Computed values

| Compound | Case | Theory | Remark | NQCC C_Q for ¹⁷O [MHz] |
|---|---|---|---|---|
| amorphous InGaZnO4 (cooled at 270 K/ps) | O atom (bonded to 2 Ga and 1 Zn; 3.44 Å from the defect) at interstitial H (charge +1; as a hydroxyl; nearest metals Ga at 2.3 Å, Ga at 2.5 Å, In at 3.2 Å, Ga at 3.4 Å and In at 3.5 Å) | HSE06 on r2SCAN geometries | such values missed their lab check; a learned potential made the glass; includes a lasting rearrangement of the glass | -4.47 |